Simulation summary

When C16H16ClN3O4 (P-1) is calculated with r2SCAN+rVV10, the hole mass (at 23° from [10−1]) is 18 m_e and the hole mass (at 12° from [1−10]) is 47 m_e.
When Pb3P6O6N8 (P-3, trigonal) is calculated with r²SCAN, the electrons per atom (filled shells, O 2p) is 5.0, the band centre from the valence band top (filled shells, O 2p) is -3.72 eV, the electrons per atom (filled shells, N 2p) is 4.4 and the band centre from the valence band top (filled shells, N 2p) is -3.84 eV.
We ran r2SCAN+rVV10 on Sr2GaSnAs (P21/m, monoclinic) and found that its elastic constant (C11) is 57.9 GPa, its elastic constant (C12) is 17.4 GPa, its elastic constant (C13) is 22.3 GPa, its elastic constant (C22) is 94.3 GPa, its elastic constant (C23) is 19.1 GPa and its elastic constant (C33) is 55.9 GPa.
We ran r²SCAN on Sr2Au2Ge3 (Cmcm, orthorhombic) and found that its permittivity at 633 nm (ε1) is 7.1 and its permittivity at 633 nm (ε2) is 18.